We ran rev-vdW-DF2//r2SCAN+rVV10 on the reaction Ru(EtCp)2 → C14H17Ru* + H* (by C-H scission; Ru(EtCp)2 = bis(ethylcyclopentadienyl)ruthenium) at a full inhibitor layer of acetic acid (bound by AcOH → C2H3O* + O* + ½ H2; 3.9 per nm²), less one molecule per cell, on bare Mo(110) (1.54 nm² cell) (remark: not checked against measurements) and found that its ETS − E(separated reactants) is 0.03 eV, its energy barrier with respect to the adsorbed state is 1.07 eV, its transition-state energy difference between the inhibited and uninhibited surfaces (inhibited − uninhibited, each at its best site) is 2.73 eV and its ΔE, separated reactants → adsorbed products is -0.16 eV.
We ran HSE06-D3(BJ)//r2SCAN+rVV10 on the reaction O-H* + RuCpEt(CO)2 → O-Ru(C5H5)(CO)2* + C2H6 (RuCpEt(CO)2 = dicarbonyl(cyclopentadienyl)(ethyl)ruthenium) at a full inhibitor layer of (dimethylamino)trimethylsilane (bound by SiMe3(NMe2) + H* → SiC3H9* + C2H7N; 2.8 per nm²) on amorphous SiO2 film surface with an areal OH density of 4.1/nm² (1.45 nm² of surface per supercell) (remark: not checked against measurements; from a constrained structure, not a true saddle; one patch of a glass that a learned potential made; the slab has a lower form) and found that its ETS − E(separated reactants) is 3.44 eV, its energy barrier with respect to the adsorbed state is 4.06 eV and its transition-state energy difference between the inhibited and uninhibited surfaces (inhibited − uninhibited, each at its best site) is 3.38 eV.
We ran ωB97M-V//r2SCAN+rVV10 on the reaction O-H* + Hf(OtBu)4 → O-Hf(OtBu)3* + tBuOH (Hf(OtBu)4 = tetrakis(tert-butoxo)hafnium) at a full inhibitor layer of butanethiol (bound by BuSH + OH* → C4H9S* + H2O; 3.3 per nm²) on amorphous HfO2 with 6.7 OH per nm² (1.19 nm² cell) (remark: not checked against measurements; a surface atom is drawn up, over an unknown barrier; an unconfirmed saddle; one patch of a glass that a learned potential made) and found that its ETS − E(separated reactants) is 0.22 eV and its transition-state energy difference between the inhibited and uninhibited surfaces (inhibited − uninhibited, each at its best site) is 2.35 eV.
We ran r2SCAN on r2SCAN+rVV10 geometries on the reaction Si-O + H2 → Si-H + H-O of one molecule with one Si-O bond in vitreous HfSiO4 (a single typical 1.61 Å bond between the attacked Si (bound to 4 O) and the leaving O (bound to 2 Si, bond angle 136°)) (remark: barely checked against measurements; a learned potential made the glass; probably about 0.2 eV too low, to judge by coupled cluster on molecules; the search is unsure in glasses with a metal; the highest of 2 saddles; the attacked bond doesn't fully break; a higher saddle may lie on the way) and found that its energy of the transition state with respect to the separated reactants (free molecule and glass) is 2.69 eV and its barrier to reaction from the molecule's energetically most favourable state beside the bond is 2.62 eV.